freestanding (101)-oriented Hf₀.₅Zr₀.₅O₂ thin film 8 cation layers thick, cut from the ferroelectric orthorhombic Pca2_1 phase, polar direction c, Hf/Zr/Hf/Zr plane sequence, per 37 Å² cell the positive face gains 1 F⁻ and the negative face an equal number of H⁺ by r2SCAN+rVV10 (remark: not checked against measurements; the bare film is only metastable; sensitive to the arrangement of H) → change in ionization potential relative to the bare film (from the bulk VBM, averaged over both surfaces) -0.09 eV
rhombohedral Bi₂Se₃, Sn substituting for Se (Sn_Se), at the 6c position, 3 × Bi at ⟨d⟩ = 2.85 Å, under the growth limit most favourable to the dopant (Δμ_Sn = -0.23 eV, Δμ_Se = -0.73 eV, zero = pure element) by r2SCAN+rVV10 with HSE06 band edges (remark: a lower state may be missing; not checked against measurements) → E_form at the VBM (q = +1) 1.04 eV
a-InGaZnO (In:Ga:Zn = 2:1:2), Ga atom (bonded to 5 O; 3.27 Å from the defect) at an O vacancy holding two H (charge +2; as one H on metal and a hydroxyl; the missing O was bonded to 2 In and 1 Zn; nearest metals In at 1.8 Å, Zn at 2.5 Å, Zn at 2.7 Å, In at 2.8 Å and Zn at 3.2 Å) by r2SCAN (remark: such values missed their lab check; a learned potential made the glass; the structure isn't a minimum in HSE06; includes a lasting rearrangement of the glass; the sign means little, as η is near 1) → quadrupole interaction constant C_Q of the ⁷¹Ga nucleus 20.0 MHz, quadrupolar asymmetry 0.98
amorphous indium-zinc oxide (1:3 In:Zn), O atom (bonded to 1 In and 3 Zn; 3.44 Å from the defect) at an O vacancy holding two H (charge +2; as one H on metal and a hydroxyl; the missing O was bonded to 1 In and 3 Zn; nearest metals In at 1.9 Å, Zn at 2.2 Å, Zn at 2.2 Å, Zn at 2.3 Å and In at 3.3 Å) by HSE06 on r2SCAN geometries (remark: such values missed their lab check; a learned potential made the glass) → ¹⁷O quadrupole coupling constant (C_Q) -3.06 MHz
amorphous In-Ga-Zn oxide (In:Ga:Zn = 2:3:1), Ga atom (bonded to 5 O; 3.62 Å from the defect) at an O vacancy (charge +2; the missing O was bonded to 2 In, 1 Ga and 1 Zn; nearest metals In at 2.0 Å, Zn at 2.0 Å, In at 2.4 Å, Ga at 2.6 Å and Ga at 3.6 Å) by r2SCAN (remark: not checked against measurements; a learned potential made the glass; without the cell's charged background, about 0.2 eV higher per unit of positive charge; with the core hole its sign may differ) → initial-state chemical shift of the Ga 1s binding energy from its mean in the defect-free film 0.10 eV, initial-state ΔBE(Ga 1s) vs. the same atom without the defect -0.06 eV
bilayer of MoSiGeN4 (N-Si-N-Mo-N-Ge-N from the bottom) in AbBcBbA BcCaCcB stacking, stacking sequence read from the bottom up, capital letters denote anions by rev-vdW-DF2 with spin-orbit coupling (remark: not checked against measurements) → zone-center VBM energy with the top-side vacuum level set to zero -5.944 eV, contribution of layer 1 from the bottom to the valence band maximum 3 %, contribution of layer 2 from the bottom to the valence band maximum 97 %, conduction band minimum at K relative to the top vacuum level -5.023 eV, fraction of the CBM probability density in layer 1 from the bottom 100 %, fraction of the CBM probability density in layer 2 from the bottom 0.00 %
isolated Ti adatom at the B-type step (triangular microfacet) on Au(111) by transition-state theory on r2SCAN+rVV10 (remark: this method missed its lab check on barriers; a lower site may have been missed; the adatom is metastable, as it's lower once it enters or rearranges the surface; the prefactor is assumed, and may be tenfold off) → hop frequency per pathway along the bottom of the step at 25 °C 1.8e+06 s⁻¹, hop frequency per pathway along the bottom of the step at 100 °C 3.2e+07 s⁻¹, hop frequency per pathway along the bottom of the step at 250 °C 8.7e+08 s⁻¹, hop frequency per pathway along the bottom of the step at 400 °C 5.4e+09 s⁻¹
Ta(110) with 0.8 F per nm² on its terrace, etch step *TaF4 + *F → TaF5(g) (the Ta is an adatom, and takes F from the terrace), 1.23 nm² cell by rev-vdW-DF2//r2SCAN+rVV10 (remark: not checked against measurements) → energy change to the adsorbed product in its lowest-energy binding mode found 1.17 eV
gaseous SeCl(NHMe), name: chloro(methylamido)selenium by binary-encounter-Bethe (BEB) theory on G0W0 levels//ωB97X-D3(BJ) (remark: not checked against measurements) → electron energy E_max at peak ionization cross section 68 eV
a-InGaZnO (In:Ga:Zn = 1:3:6), O atom (bonded to 3 In and 1 Zn at 2.08 to 2.24 Å), quenched structure 7, no defects by r2SCAN (remark: such values missed their lab check; a learned potential made the glass) → ¹⁷O quadrupole coupling constant (C_Q) -3.03 MHz, quadrupolar asymmetry 0.42
diamond(111), with one H on each top C atom, etch step F2(g) → 2 F (near the surface, with no covalent bond to it), with none of the surface's bonds parted, where those two aren't free atoms, but lie 2.0 Å apart as the molecule's anion (the first reaction of F2 near the C-C back bond of (*C)3CH), 0.88 nm² cell by r2SCAN+rVV10 (remark: a state is metallic, and so sensitive to the k-mesh; the gas has taken charge in one state, which semilocal DFT tends to put too low) → outward supercell dipole with surface-bound products minus that of the starting surface -1.44 e Å
Al₃Ti in I4/mmm, unsupported nanowire of diameter 0.75 nm with its axis along [001], made, D0_22, 24-atom repeat unit (Al₁₈Ti₆) by PBEsol on rescaled r2SCAN geometries (remark: not checked against measurements; partly reconstructed from the ideal cut) → per-atom excess energy E_exc vs. bulk (0 K) 1.069 eV atom⁻¹, excess energy per unit nominal surface area at 0 K 2.05 J/m2
theta-TaN, diffusion of Ta-site Mo via Ta vacancies, path: the lowest for long-range travel within one plane by r2SCAN (remark: a rival form or path lies close; not checked against measurements) → minimum eigenvalue of ΔPij = Pij(saddle) − ⟨Pij(ground state)⟩, averaged over orientations, P being the elastic dipole tensor (positive for expansion) 4.5 eV, second-largest eigenvalue of the migration dipole tensor P_sad − ⟨Pgs⟩, ground state averaged over its orientations, positive sign for dilation 11.2 eV, max. principal value of the migration dipole tensor, transition state minus orientational average of the ground state (> 0 for expansion) 17.7 eV
Nb₂N in P3̄1m, Sc impurity, rich limits from the elemental reference phases or the onset of spontaneous vacancy formation, neglecting secondary compound phases by RPBE on r2SCAN geometries (remark: the same calculation in r2SCAN missed its lab check) → equilibrium activation energy Q for diffusion via Nb vacancies in the Nb-rich limit, measured from its lowest-energy site 5.70 eV, equilibrium activation energy for diffusion by the Nb vacancy mechanism, relative to its most stable site (N-rich limit) 4.48 eV
the gas-phase oxidative addition MoI4 + HI → MoHI5 by ωB97X-D3(BJ) → reaction entropy ΔSr (298 K, 1 bar) -147.5 J/(mol K), change in zero-point energy on reaction 9.2 kJ mol⁻¹
amorphous Ta2O5, reaction Ta-O + H2S → Ta-SH + H-O of one molecule with one Ta-O bond, at one 1.87 Å bond picked as typical, with the attacked Ta bonded to 6 O, and the leaving O to 2 Ta at an angle of 135° to the bond by r2SCAN+rVV10 (remark: this method missed its lab check on reaction energies; a learned potential made the glass; other bonds change too; the search is unsure in glasses with a metal; the molecule splits at another bond first; the attacked bond doesn't fully break) → energy of reaction from the separated gas molecule and glass, negative when energetically favored 1.35 eV
amorphous Ga-Zn oxide (Ga:Zn = 1:5), Zn atom (bonded to 4 O; 3.50 Å from the defect) at an O vacancy holding two H (charge +2; as one H on metal and a hydroxyl; the missing O was bonded to 4 Zn; nearest metals Zn at 1.9 Å, Zn at 2.0 Å, Zn at 2.4 Å, Zn at 2.7 Å and Zn at 3.5 Å) by r2SCAN (remark: not checked against measurements; a learned potential made the glass; without the cell's charged background, about 0.2 eV higher per unit of positive charge; with the core hole its sign may differ) → initial-state chemical shift of the Zn 1s binding energy from its mean in the defect-free film -0.07 eV, initial-state ΔBE(Zn 1s) vs. the same atom without the defect 0.10 eV
TaSi₂ in P6₂22, Re diffusion via vacancies, substitutional on the Ta site, paired with V_Ta by optB86b-vdW on r2SCAN geometries (remark: not checked against measurements) → vacancy–solute binding energy, positive for attraction 0.32 eV
GeO₂ (amorphous), one H2O molecule, site of lowest insertion energy in one supercell, nearest atom of the unperturbed glass 1.74 Å from its center, tightest contact H–O 1.75 Å, thermal motion neglected by r2SCAN+rVV10 (remark: a learned potential made the glass) → net Bader charge on the molecule 0.08 e, longest intramolecular bond length 0.990 Å, largest single-atom displacement of the glass network 0.89 Å, distortion energy of the glass matrix 1.08 eV
HfAl₂O₅ (amorphous), reaction Al-O + HCl → Al-Cl + H-O of one molecule with one Al-O bond, one representative site: d(Al–O) = 1.8 Å, attacked Al neighbors 5 O, leaving O neighbors 2 Al + 1 Hf, ∠Al–O–X = 101°, 103° from this bond by PBE0-D3(BJ) on r2SCAN+rVV10 geometries (remark: the same calculation in r2SCAN+rVV10 missed its lab check on reaction energies; a learned potential made the glass; other bonds change too; the search is unsure in glasses with a metal; the molecule falls apart with no barrier; the attacked bond doesn't fully break; includes a lasting rearrangement of the glass) → energy of reaction from the separated gas molecule and glass, negative when energetically favored 2.49 eV
Si₂N₂O in Cmc2₁, antisite O on the N sublattice (O_N), M_tot = 0 μ_B at q = +1, M_tot = 1 μ_B at q = 0 by r2SCAN (remark: one charge is never the lowest (negative U); this method missed its lab check) → (+/0) defect level above the top of the valence band 3.92 eV, (+/0) defect level below the bottom of the conduction band 1.71 eV
amorphous HfO2, reaction Hf-O + H2S → Hf-SH + H-O of one molecule with one Hf-O bond, at one 2.12 Å bond picked for a low transition state, with the attacked Hf bonded to 7 O, and the leaving O to 3 Hf at angles of 103° and 141° to the bond, in the product by r2SCAN+rVV10 (remark: a learned potential made the glass; other bonds change too; the attacked bond doesn't fully break) → distance of the departing oxygen atom from the attacked hafnium atom 2.36 Å, Hf(attacked)–S(molecule) distance 2.58 Å, r(S_mol···H_transferred) 4.01 Å, O(leaving)–H(transferred) distance 0.98 Å
amorphous indium-zinc oxide (5:1 In:Zn), In atom (bonded to 6 O; to 5 O without the defect; 2.73 Å from the defect) at an O vacancy (charge +2; the missing O was bonded to 3 In and 1 Zn; nearest metals In at 2.2 Å, In at 2.3 Å, Zn at 2.7 Å, In at 2.7 Å and In at 3.4 Å) by LAK on r2SCAN geometries (remark: such values missed their lab check, which had only other elements; a learned potential made the glass) → ¹¹⁵In NQCC (C_Q) 272 MHz
alpha-Al2O3 in R-3c, C on O's site next to La on Al's site, charge -1, spin 1/2, about C1 symmetry, nucleus: Al with 5 O at 1.89 to 2.04 Å and 1 C at 1.96 Å, 1.96 Å from the atom with the most spin by HSE06 (remark: the isotropic part lacks core polarization) → isotropic ²⁷Al HFCC -25.1 MHz, ²⁷Al anisotropic hyperfine constant b (A∥ = a + 2b) 1.84 MHz